{"formula": "ordered Sb2Te1.5Se1.5", "sg": "Pmc21", "measured": "Sb2Te1.5Se1.5 (alloy): optical gap 0.09 eV (optical properties)", "xc": "HSE06+D3", "theoretical direct band gap [eV]": 1.17, "theoretical band-gap energy (incl. SOC) [eV]": 0.82, "D_calc [g/cm^3]": 6.43, "energy above the lowest-energy combination of other phases [meV per atom]": 37}